Computed values

Calculations on orthorhombic ZnSb (Pbca) with Boltzmann equation in r2SCAN yield a lattice thermal conductivity (κ<sub>xx</sub> + κ<sub>yy</sub> + κ<sub>zz</sub>)/3 at 300 K (r2SCAN, BTE) of 2.54 W/mK, a κ<sub>L</sub> anisotropy (max/min) at 300 K from the r²SCAN phonon BTE of 1.25 and a smallest principal value of the lattice thermal conductivity tensor at 300 K from the Boltzmann transport equation with r²SCAN of 2.19 W/mK. When it is measured, the thermal conductivity is 1.6 W/(m K) (thermoelectric material).